First-principles data

crystal, space group, method, CBM effective mass [m0]
Ac2CsF7, Cmmm, DFT-r2SCAN, 0.56